Computed values

Compound & Space group & Case & Method & Remark & Result \\
\hline
HgAl2S4 & I41/amd & bismuth replacing mercury, 1-in-4 replacement & PBE+D3 & - & theoretical highest occupied to lowest unoccupied eigenvalue gap 0.000 eV \\
Mo3CrN4 & P-3m1 & neutral interstitial oxygen atom, 32-atom supercell, referenced to the pure elements & GGA-PBEsol & - & ΔE_f 1.6 eV \\
tetragonal BaO2 & I4/mmm & (110) face, d_slab = 8.0 Å & GGA-PBEsol & doubtful: the cell, or its vacuum, may be too small for this result & electron affinity 0.8 eV \\
W2MoReS8 & Pmm2 & - & GFN1-xTB (tight binding) & doubtful: it relaxed to a cell whose proportions differ from the given one's by over 8% & V/N 17 Å³ per atom \\